DFT results

Within r²SCAN, the (011) surface of YPt4Cu6Au2 (space group Immm) is found to have a workfunction of 4.80 eV. The (11-20) surface of Hf3TaWSi3N (space group P6322) was studied in r²SCAN, where its workfunction equals 4.46 eV. A (100)-oriented surface of Pd5Tl3 (space group No. 15) was studied in r²SCAN, where its workfunction equals 4.17 eV. Within r²SCAN, a (10-16)-oriented surface of Sc5Zr5N4 (space group No. 164) is found to have a workfunction of 3.22 eV. Within r²SCAN, a (201)-oriented surface of epsilon-CoSi (non-spin-polarized) is found to have a workfunction of 4.89 eV. Measurements on CoSi (P213) find a work function of 4.87 eV (polycrystal). Within r²SCAN+rVV10, a (111)-oriented surface of ScRu2Sb (space group No. 225) is found to have a workfunction of 3.10 eV. A (01-15)-oriented surface of alpha-Bi was studied in r²SCAN+rVV10, where its workfunction equals 4.23 eV. Experimentally, Bi (R-3m) has a work function of 4.25 eV (photoelectric). Within r²SCAN, the (100) surface of LiTa3Os4 (space group Im-3m) is found to have a workfunction of 3.43 eV. A (111)-oriented surface of antiperovskite Fe3PtN was studied in r²SCAN, where its workfunction equals 5.30 eV. A (102)-oriented surface of LaRh2P2 (space group No. 129) was studied in r²SCAN, where its workfunction equals 3.80 eV. The (130) surface of V2MnSi6 (space group C222) was studied in r²SCAN, where its workfunction equals 4.31 eV. A (10-12)-oriented surface of Ti2Re3Al (space group No. 194) was studied in r²SCAN, where its workfunction equals 4.26 eV.